HSE06 gives In in Cmcm, no. 63 a D(E) averaged from about 0.2 eV below to about 0.2 eV above E$_F$ of 0.403 states/eV per atom.
PET-OMAD-S (machine-learned potential) gives Ba$_2$AlGeP in P2$_1$/m, no. 11 a minimum optical phonon frequency ω$_{min}$ at the Γ point (imaginary modes negative) of 17.19 cm^-1.
r2SCAN+rVV10 gives ordered W$_{0.5}$Mo$_{0.5}$Te$_{1.25}$Se$_{0.75}$ in Pm, no. 6 a harmonic average of the effective mass of holes over crystal directions of 1.328 mₑ, a maximum phonon frequency at Γ (simulation cell) of 322.2 cm^-1 and a mixing energy relative to WMoSe$_4$ and WMoTe$_4$ in the P$\bar{6}$m2 structure of 20.48 meV per atom.
HSE06+D3 predicts that SiBr$_2$Cl in C2/m, no. 12 (at p = 1 GPa) (remark: without LO-TO splitting) has a highest-frequency Γ mode without LO–TO splitting of 601 cm^-1.